Calculated properties

r²SCAN+rVV10 gives cation-codoped polar orthorhombic Hf0.5Zr0.5O2 containing La (3.12% of cation sites) and P (3.12% of cation sites) (stress-free, Hf15Zr15LaPO64 SQS supercell, one configuration) an average Born effective charge of La of 4.32 e, an average Born effective charge of Hf of 5.24 e, an average Born effective charge of Zr of 5.32 e, an average Born effective charge of P of 4.11 e and an average Born effective charge of O of -2.61 e.